At the r2SCAN level, a hafnium–oxygen defect pair (Hf<sub>In</sub>–O<sub>i</sub>) in InGaZnO<sub>4</sub> in P2/m (Ga and Zn ordered in rows, charge -1, on the O site with 1 Zn at 1.98 Å and 3 In at 2.15 to 2.17 Å and the In site with 6 O at 2.15 to 2.21 Å, atom: O with 1 Hf at 2.04 Å, 2 Zn at 2.04 to 2.58 Å, 1 In at 2.06 Å and 4 O at 2.40 to 2.55 Å, part of the defect) shows a ground-state Bader charge of O of -1.26 e. According to LC-ωPBE-D3(BJ)/SMD//B3LYP-D4, HCl + Mo(O)<sub>2</sub>(OH)(OMo(O)<sub>2</sub>(OH)) → Mo(O)<sub>2</sub>Cl(OH) + Mo(O)<sub>2</sub>(OH)<sub>2</sub> (in water) (undissociated solutes at 1 mol L⁻¹ in pure water, no explicit solvent molecules) (remark: checked against only a few measurements) has a reaction free energy at 25 °C of -4.0 kJ mol⁻¹. According to HSE06 on r2SCAN geometries, an O atom (bonded to 3 In and 1 Zn; 2.76 Å from the defect) at interstitial H (charge -1; as H on metal; nearest metals Zn at 1.7 Å, Zn at 1.8 Å, In at 2.4 Å, In at 3.2 Å and Ga at 3.2 Å) in amorphous In-Ga-Zn-O (In:Ga:Zn = 4:2:3) (remark: such values missed their lab check; a learned potential made the glass; usually not the lowest form at this charge; includes a lasting rearrangement of the glass) has a C_Q (e²qQ/h) of ¹⁷O of 2.30 MHz. At the harmonic transition-state theory on RPBE//rev-vdW-DF2 level, the reaction Ir(C2H4)F5* → IrF5* + C2H4* on Al/Ir-terminated IrAl(110) (remark: only an estimate, as no saddle converged) shows a log10 of the forward rate coefficient in s⁻¹ at 200 °C of 11.0, a log10 of the forward rate coefficient in s⁻¹ at 300 °C of 11.6, a log10 of the forward rate coefficient in s⁻¹ at 400 °C of 12.1 and a common logarithm of the rate constant of the back reaction in s⁻¹ per site, at 300 °C and unit coverages of 3.1. According to optB88-vdW//rev-vdW-DF2, the reaction NCCN* → 2 CN* on Rh(111) (remark: not checked against measurements) has a ΔE of reaction with adsorbates at infinite separation of -0.57 eV. According to RPBE//r2SCAN+rVV10, the reaction Y-O-H* + Hf(NMe2)4 → Y-O-Hf(NMe2)3* + HNMe2 (next cycle's ligand exchange; following O-H* + YCp3 → O-Y(C5H5)2* + CpH and then O-Y(C5H5)2* + H2O → O-Y(C5H5)(OH)* + CpH and then O-Y(C5H5)(OH)* + H2O → O-Y(OH)2* + CpH; the grafted Y is bonded to three O and one OH of the surface) on SiO<sub>2</sub>(101) surface (α-cristobalite) bearing 4.9 OH/nm² as single silanols (1.63 nm² supercell) (remark: not checked against measurements; a surface group had already gained or lost an atom, unlike in the equation; includes a rearrangement after desorption; other bonds change too; the reference surface relaxed to a lower form; the starting fragment isn't quite the equation's) has an energy required to desorb the gaseous product of -1.27 eV. According to RPBE//rev-vdW-DF2, CH3CH2C(O)CHCCHCHCH adsorbed on Ru(0001) (remark: the same calculation in rev-vdW-DF2 missed its lab check) has a formation energy taking CH<sub>4</sub>(g), H<sub>2</sub>O(g) and H<sub>2</sub>(g) as reference states of 9.27 eV. According to PBE0-D3(BJ)//ωB97X-D3(BJ), the gas-phase reaction Hf(CH3O)(MeCp)2(CH3) + C6H5OH → Hf(OC6H5)(CH3O)(MeCp)(CH3) + MeCpH (second reactant: a molecular model of a phenolic hydroxyl; surface modeled: an oxidised carbon mask, or a resist; MeCpH: 1-methylcyclopentadiene) (remark: not checked against measurements) has a ΔH<sub>rxn</sub> at 298 K of -12.2 kJ mol⁻¹. At the r2SCAN level, zb-GaN:Sc with Sc on 50% of cation sites (fully relaxed, single Ga<sub>24</sub>Sc<sub>24</sub>N<sub>48</sub> SQS) (remark: not checked against measurements) shows an energy difference from the wurtzite phase, E − E<sub>wurtzite</sub> of 57.9 meV per formula unit. According to HSE06, (Mg, W) co-doped monoclinic Hf<sub>0.5</sub>Zr<sub>0.5</sub>O<sub>2</sub> (P21/c) with 3.12% Mg and 3.12% W on the cation sites (fully relaxed, single Hf<sub>15</sub>Zr<sub>15</sub>MgWO<sub>64</sub> SQS) (remark: not checked against measurements) has a calculated E<sub>g</sub> (counting any defect levels) of 3.83 eV. According to r2SCAN-D4//ωB97X-D3(BJ), the reaction Rh(PF<sub>3</sub>)<sub>4</sub>(g) + e⁻ → Rh(PF<sub>3</sub>)<sub>3</sub>⁻(g) + PF<sub>3</sub>(g) (remark: not checked against measurements) has a thermodynamic threshold energy at 0 K of -1.73 eV. At the LAK on r2SCAN geometries level, a Ga atom (bonded to 4 O; 3.92 Å from the defect) at interstitial H (charge +1; as a hydroxyl; nearest metals Ga at 2.4 Å, In at 2.6 Å, In at 2.7 Å, In at 2.9 Å and In at 3.0 Å) in amorphous In-Ga-Zn-O (In:Ga:Zn = 1:2:1) (remark: such values missed their lab check; a learned potential made the glass) shows a C_Q (e²qQ/h) of ⁷¹Ga of -10.4 MHz. According to B3LYP-D4/C-PCM, the third intermediate in the aqueous cleavage of the Si-O bond of SiF3-OAs(OH)2 (a cluster model of arsenic-doped oxide) by F⁻ (3 further explicit waters, etchant at 1 mol/L, associative path; at this point: adduct) has a distance between the central Si and the leaving O of 1.973 Å. At the RPBE on rescaled PBEsol geometries level, the step along [001] on the (110) surface of Ta in Im-3m (unreconstructed, one layer high, from the vicinal (750) surface with terraces 13.9 Å wide) (remark: the same calculation in r2SCAN+rVV10 missed its lab check) shows a formation energy per step-edge period of 378 meV and a step energy per unit length of 113.3 meV/Å. According to RPBE ΔSCF on r2SCAN+rVV10 geometries, a surface Al atom (bonded to 6 Ni and 4 Al, and to S of the adsorbate; level with the adsorbate-free surface's top heavy atom; one of 2 alike) beside reacted COS (split into CO (on Ni) and S (on Al and Ni)) on bare NiAl(110) (coverage 1.08 per nm²) (remark: its lab check passed, but had no case like this; other products may be lower) has a binding energy offset of the aluminum 2p3/2 photoemission peak from the substrate's own peak of 0.34 eV. According to vdW-DF2, Co(acac)3 on the bare copper (111) surface (molecular adsorbate, areal density 0.67 nm⁻²) (remark: the same calculation in r2SCAN+rVV10 missed its lab check; partly dissociated, with a bond stretched by over 18%) has an adsorption energy (negative if bound) of -0.66 eV.